BiCuCaTe3 (P21/m, No. 11); AK13 (remark: doubtful); orientationally averaged effective hole mass (harmonic average): 0.914 mₑ
Mg4Cd2S5O (Cm, No. 8); DFT-HSE06; orientationally averaged effective hole mass (harmonic average): 0.571 mₑ
Zn6SeTe5 (R3, No. 146); r2SCAN+D3(BJ); orientationally averaged effective hole mass (harmonic average): 0.284 mₑ
CaMg5As4 (P-3m1); mBEEF; orientationally averaged effective hole mass (harmonic average): 0.300 mₑ
ZnCdMg2Se2S2 (C2, No. 5); r2SCAN+D3(BJ); orientationally averaged effective hole mass (harmonic average): 0.485 mₑ; mixing energy relative to Mg2CdZnSe4 and Mg2CdZnS4 in the I-42m structure: 3.531 meV per atom
Ra4S3O (C2/m); DFT-HSE06; orientationally averaged effective hole mass (harmonic average): 0.525 mₑ; mixing energy relative to RaO and RaS in the P63/mmc structure: 87.46 meV per atom
ordered PbSe0.5S1.5 (Pm, No. 6); DFT-PBEsol; orientationally averaged effective hole mass (harmonic average): 0.318 mₑ; Γ-point frequency of the computational cell's topmost phonon branch: 471.2 cm^-1
Pb3CdS3Se (R3m, No. 160); BEEF-vdW; orientationally averaged effective hole mass (harmonic average): 0.369 mₑ
Ba2CdO3 (P-3m1); LDA (VWN); orientationally averaged effective hole mass (harmonic average): 0.956 mₑ
ordered KI0.25Cl1.75 (P1, No. 1); MS0 (remark: doubtful); orientationally averaged effective hole mass (harmonic average): 0.881 mₑ
AgMgCuSe2 (P2/c); DFT (LDA); orientationally averaged effective hole mass (harmonic average): 0.562 mₑ
PdRb2SeS (C2/m, No. 12); DFT-PBEsol (remark: doubtful); orientationally averaged effective hole mass (harmonic average): 1.476 mₑ
InRbC2O6 (R-3, No. 148); mBEEF (remark: doubtful); orientationally averaged effective hole mass (harmonic average): 4.326 mₑ
Na6OTe2 (Fm-3m, No. 225); r2SCAN+D3(BJ)-ATM; orientationally averaged effective hole mass (harmonic average): 1.527 mₑ
ordered Rb1.5K0.5O (P-4m2, No. 115); WC; orientationally averaged effective hole mass (harmonic average): 2.905 mₑ
In3AlMg2Se8 (R-3m, No. 166); AK13; orientationally averaged effective hole mass (harmonic average): 0.829 mₑ